Simulation summary

| Compound | System | Method | Remark | O 1s XPS binding energy shift (initial-state approximation) referenced to the mean of all O sites in the defect-free film [eV] | Initial-state chemical shift of the O 1s XPS binding energy from the same atom's defect-free value [eV] |
|---|---|---|---|---|---|
| amorphous indium zinc oxide with an atomic In:Zn ratio of 2:1 | O atom (bonded to 2 In and 2 Zn; 3.73 Å from the defect) at interstitial H (charge +1; as a hydroxyl; nearest metals Zn at 2.3 Å, In at 2.6 Å, In at 2.6 Å, Zn at 2.6 Å and In at 2.9 Å) | DFT-r2SCAN | not checked against measurements; a learned potential made the glass; without the cell's charged background, about 0.2 eV higher per unit of positive charge; with the core hole its sign may differ | -0.18 | -0.06 |